First-principles data

antipolar Pbca polymorph of Hf0.5Zr0.5O2 containing 3.12% gadolinium in its cation sublattice and 1.56% fluorine in its anion sublattice, unstressed, disorder represented by a single Zr16Hf15GdO63F quasirandom cell by r2SCAN+rVV10 -> O effective coordination number 3.4, d_mean(O), bond length 2.142 Å, F effective coordination number 3.0, d_mean(F), bond length 2.216 Å
tetragonal (P42/nmc) Hf0.5Zr0.5O2 with La on 12.5% of the cation sites and compensating vacancies on 3.12% of the O sites, clamped to the polar phase's (111) plane at 0% biaxial strain, in its own lowest orientation, one quasi-random Hf14Zr14La4O62 cell by r2SCAN+rVV10 (remark: the tetragonal cell is distorted, and is tetragonal only on average) -> O effective coordination number 3.3, d_mean(O), bond length 2.163 Å
La/Nb co-substituted Pca2₁ HfO2 (La on 6.25% of cation sites, Nb on 6.25% of cation sites), (001) epitaxial film, 0% biaxial strain, alloy modeled by one Hf28La2Nb2O64 SQS by r2SCAN+rVV10 -> O effective coordination number 3.3, d_mean(O), bond length 2.131 Å
Hf0.5Zr0.5O2 in the tetragonal P42/nmc structure with La replacing 6.25% of the cations and F replacing 3.12% of the anions, unstressed, disorder represented by a single Hf15Zr15La2O62F2 quasirandom cell by r2SCAN+rVV10 -> O effective coordination number 3.3, d_mean(O), bond length 2.154 Å, F effective coordination number 2.6, d_mean(F), bond length 2.218 Å
monoclinic ZrO2, space group P21/c, with Y on 12.5% and Nb on 12.5% of cation sites, unstressed, disorder represented by a single Zr24Y4Nb4O64 quasirandom cell by r2SCAN+rVV10 -> O effective coordination number 3.3, d_mean(O), bond length 2.137 Å
magnesium-doped Hf0.5Zr0.5O2 in the polar Pca2_1 phase, Mg on 3.12% of cation sites with compensating V_O on 1.56% of O sites, in-plane cell vectors of the polar phase's (001) plane scaled by -3% biaxial strain, own orientation of lowest energy, one special quasi-random Zr16Hf15MgO63 cell by r2SCAN+rVV10 -> O effective coordination number 3.4, d_mean(O), bond length 2.124 Å
P42/nmc HfO2 containing 12.5 cation% Al, 6.25 cation% Ti and compensating vacancies on 3.12% of O sites, unstressed, disorder represented by a single Hf26Al4Ti2O62 quasirandom cell by r2SCAN+rVV10 (remark: the tetragonal cell is distorted, and is tetragonal only on average) -> O effective coordination number 3.0, d_mean(O), bond length 2.058 Å
yttrium-doped Hf0.5Zr0.5O2 in the polar Pca2_1 phase, Y on 6.25% of cation sites with compensating V_O on 1.56% of O sites, in-plane cell vectors of the polar phase's (001) plane scaled by +3% biaxial strain, own orientation of lowest energy, one special quasi-random Hf15Zr15Y2O63 cell by r2SCAN+rVV10 -> O effective coordination number 3.3, d_mean(O), bond length 2.149 Å